Computed values

| crystal | space group | functional | E_f [eV atom⁻¹] |
|---|---|---|---|
| Bi2CuFeO6 | #146 | r²SCANh | -1.21 |